DFT results

PET-OMAD-S (machine-learned potential) run on Al2B3P4N (R3m) finished: enthalpy of formation = -0.05 eV atom⁻¹
MS1 run on SrHfPd2Al (I-4m2, No. 119) finished: enthalpy of formation = -0.63 eV atom⁻¹